DFT results

1. CHC(O)CHC(C)O/Mo(111) adsorption system: RPBE//rev-vdW-DF2 (remark: the same calculation in rev-vdW-DF2 missed its lab check) formation energy (gas-phase references: CH₄, H₂O, H₂) 6.11 eV
2. substitutional Sn at the Ir site 3.5 Å below the Si-terminated IrSi(011) surface, indexed with b < a < c: rev-vdW-DF2 (remark: this method missed its lab check on pure metals; a whole plane shifted sideways, so it may depend on the slab's size; metastable, as a structure with a displaced host atom lies lower) substitution energy referenced to solid α-Sn and solid Ir 2.02 eV
3. zirconium nitride in Fm-3m, No. 225, Wᵢ center: optB86b-vdW on r2SCAN geometries (remark: not checked against measurements) impurity formation energy of W with μ_W = E_bulk(W) 10.61 eV
4. tetragonal (P42/nmc) HfO2 with Ga on 18.8% of the cation sites and compensating vacancies on 4.69% of the O sites, stress-free, one quasi-random Hf26Ga6O61 cell: HSE06 on r2SCAN+rVV10 geometries (remark: not checked against measurements; the tetragonal cell is distorted, and is tetragonal only on average) theoretical bandgap (counting any defect levels) 5.66 eV
5. gas-phase ion-pair formation e⁻ + GeH3(OiPr) → GeH3⁻ + OiPr⁺ (rearranged) + e⁻: CCSD(T)//ωB97X-D3(BJ) (remark: not checked against measurements) thermodynamic energy threshold E_thr at 0 K 7.90 eV
6. gaseous SbH2Br⁻, doublet, anion of: bromodihydridoantimony: ωB97X-D3(BJ) stockholder (Hirshfeld) charge on Sb -0.17 e, Hirshfeld charge q(H) per atom -0.09 e, stockholder (Hirshfeld) charge on Br -0.66 e, Hirshfeld ρs(Sb) 0.76, spin population (Hirshfeld) of each hydrogen atom 0.02, Hirshfeld ρs(Br) 0.21
7. polar orthorhombic (Pca21) Hf0.5Zr0.5O2 with Y on 3.12% of the cation sites and H on 1.56% of the anion sites, stress-free, one quasi-random Zr16Hf15YO63H cell: DFT (PBEsol) (remark: not checked against measurements) bulk modulus K (VRH) 212 GPa, polycrystalline shear modulus in the Hill approximation 105 GPa
8. methylated amorphous SiO2 (a model of SiOCH), with 2.8 Si-CH3 and 1.4 OH per nm², reaction C3H9Si* + NH3 → C3H11NSi + H* at a full inhibitor layer of (dimethylamino)trimethylsilane (bound by SiMe3(NMe2) + H* → SiC3H9* + C2H7N; 0.7 per nm²), 1.45 nm² cell, gas at 10 Pa: transition-state theory on r2SCAN+rVV10 (remark: this method missed its lab check on layers' densities and losses; one patch of a glass that a learned potential made; the slab may have a lower form) log₁₀ of the net reaction rate per surface site (s⁻¹) at 150 °C, side reactions ignored -13.1, log₁₀ of the net reaction rate per surface site (s⁻¹) at 250 °C, side reactions ignored -10.6, log₁₀ of the net reaction rate per surface site (s⁻¹) at 350 °C, side reactions ignored -8.8, log₁₀ of the net reaction rate per surface site (s⁻¹) at 450 °C, side reactions ignored -7.5